tetragonal In2AlPSb2(100) slab (I-4m2, #119), 6.6 Å film by r2SCAN+D4 → surface energy 0.69 J/m2
orthorhombic Sc4Ga3Ge (Pmm2, #25), neutral Ge_{Sc} (next to 6 Ga and 1 Ge), 32-atom cell by r²SCAN → D(E) averaged from about 0.4 eV below to about 0.4 eV above EF 0.630 states/eV per atom